At the r2SCAN+rVV10 with HSE06 band edges level, the B1 NaI(110)/trigonal Se(10-10) interface shows a valence offset (film less substrate) of -0.676 eV and a conduction offset (film less substrate) of 2.22 eV.
According to r2SCAN+rVV10, rock-salt MgO(100) grown on rhombohedral NaScO2(10-14) has a work of separation of 0.573 J/m², a shortest distance across of 2.28 Å and an interface dipole of 0.129 eV.
At the r2SCAN+rVV10 level, α-GaGeTe(0001) grown on tetragonal Dy2O2Te(102) shows a work of separation of 0.355 J/m², a shortest distance across of 3.49 Å and an interface dipole of 0.375 eV.
According to r2SCAN+rVV10 with HSE06 band edges, the hexagonal CdSe(10-10)/cubic CdTe(110) interface has a valence offset (film less substrate) of -0.442 eV and a conduction offset (film less substrate) of -0.276 eV.
According to r2SCAN+rVV10 with HSE06 band edges, the cubic InSb(100)/cubic PbTe(100) interface has a valence offset (film less substrate) of 0.503 eV and a conduction offset (film less substrate) of 0.334 eV.
At the r2SCAN+rVV10 with HSE06 band edges level, Pt(001) on a MgO(110) substrate shows an electron barrier of 3.65 eV.
According to r2SCAN+rVV10 with HSE06 band edges, the tetragonal CuGaSe2(101)/tetragonal Cu2ZnGeSe4(101) interface has a valence offset (film less substrate) of -0.283 eV and a conduction offset (film less substrate) of 0.286 eV.
According to r2SCAN+rVV10, P-62m TaN(10-11) on Pmc21 AlGaN2(100) [wurtzite (11-20)] has a shortest distance across of 1.90 Å and an interface dipole of 0.252 eV.
At the r2SCAN+rVV10 level, orthorhombic BaNb2O6(010) grown on orthorhombic FeP2(010) shows a work of separation of 0.838 J/m², a shortest distance across of 1.58 Å and an interface dipole of -1.36 eV.
At the DFT-r2SCAN level, Rh3Ti/ZrO2 (remark: a learned potential made the glass; this method failed a lab check: effective work function on HfO₂) shows an effective work function of 4.52 eV.
According to DFT-r2SCAN, ZB gallium arsenide(110) surface has an ionization potential of 5.2 eV. In the lab, it shows an ionisation energy of 5.5 eV (zinc blende, single crystal, (110) face, cleaved in UHV).
According to r2SCAN+rVV10, R-3m PtCoO2(0001) on Fddd TiSi2(010) has a work of separation of 6.22 J/m², a shortest distance across of 2.26 Å and a contact potential of 0.708 eV.